DFT results

At the rev-vdW-DF2 level, the reaction C2* → 2 C* on Al-terminated D023-ZrAl3(110) (remark: this method missed its lab check) shows an E_TS − E_IS, with the adsorbed reactant as initial state of 1.58 eV. At the RPBE on rescaled r2SCAN geometries level, a free-standing 0.93 nm diameter [110] nanowire of TiAl (space group P4/mmm) (Miller indices referred to the four-atom cell, 12 atoms per repeat, Al₆Ti₆, at 300 K, current parallel to the wire axis) (remark: not checked against measurements; a lower magnetic state may have been missed) shows a Sharvin conductance of 3.50 G₀, a conductance per unit cross-section in the ballistic limit of 0.387 ×10¹⁵ S/m², a ballistic conductance per unit area relative to bulk of 0.459, a σ/σ_bulk (same constant τ) of 0.184 and a percentage of ballistic conductance from the spin channel that dominates transport of 50 %. According to r2SCAN+rVV10, a Hf atom (bonded to 4 Cl, and to As of the surface) of intact adsorbed HfCl4 on clean In₀.₅Ga₀.₅As(110) surface (0.69 nm⁻² coverage) (remark: the alloy is an ordered stand-in) has a d_min(Hf–Cl) of 2.32 Å, a distance from Hf to its farthest bonded Cl neighbor of 2.50 Å, a d(Hf–As_surf) of 2.67 Å and a height above the topmost non-hydrogen atom of the adsorbate-free surface of 1.9 Å. According to BEEF-vdW on rev-vdW-DF2 geometries, an ordered monolayer of the phosphonic acid C4H11O3P (R-PO(OH)2 → RPO3* + H2, R = butyl) on (111) face of bare copper (remark: not checked against measurements; a small difference, which magnifies errors; at one density or more, the molecules pull a cation off the surface, and may etch it) has a ΔE per added molecule (4.55 → 5.21 molecules/nm², ΔE < 0 favorable) of 2.4 eV. At the r2SCAN+rVV10//rev-vdW-DF2 level, the sublimation 1/2 In2(C4H7O3)2(Me)4(s) → InC6H13O3(g) (C4H7O3 has SMILES COC(=O)C(C)[O-]) (molecular crystal, space group P21) (remark: the same calculation in rev-vdW-DF2 missed its lab check on differences between like compounds) shows an electronic sublimation energy (no vibrational corrections) of 152.1 kJ mol⁻¹ and a Δ_subH at 298 K of 145.2 kJ mol⁻¹. According to DD-RSH-CAM, an interstitial titanium atom in InAl₃As₄ (space group P4̄3m) (atomically ordered alloy) (remark: a lower state may be missing; a less sure level; this method missed its lab check on levels) has an E_ZPL (electron capture, initial charge +2) of 1.27 eV, a lattice relaxation energy for electron capture by the +2 charge state of 0.16 eV, a mean phonon energy ħω for electron capture at q = +2 of 32 meV, a lower bound on the Huang–Rhys factor S for electron capture in charge state +2 of 5.2, a classical electron capture barrier for charge state +2 of 1.84 eV and a luminescence band maximum for radiative capture of an electron by the defect with charge +2 of 1.10 eV. At the r2SCAN+rVV10 level, the band of the umbrella of CH3 bonded to Pt (the lower in wavenumber of 2 such; 2 modes per cell) at the reacting site after the step Pt(MeCp)Me3 → C9H15Pt* + H* (Pt(MeCp)Me3 dissociates at a C-H bond of the ring's methyl) on bare Ir(111) (1.0 nm² cell) (remark: such values missed their lab check in r2SCAN+rVV10; the product may have lower forms) shows a mean harmonic wavenumber weighted by IR intensity of 1230 cm-1 and a harmonic wavenumber after deuteration (H → D) of 944 cm-1. At the transition-state theory on PBEsol with r2SCAN+rVV10's prefactor level, a single Pd adatom at an A step (with a square microfacet) of Au(111) (remark: the same calculation in r2SCAN+rVV10 missed its lab check on barriers) shows a rate constant k(25 °C) per path for hops along the step's lower edge of 40 s⁻¹, a rate constant k(100 °C) per path for hops along the step's lower edge of 6400 s⁻¹, a rate constant k(250 °C) per path for hops along the step's lower edge of 2.1e+06 s⁻¹ and a rate constant k(400 °C) per path for hops along the step's lower edge of 5.2e+07 s⁻¹.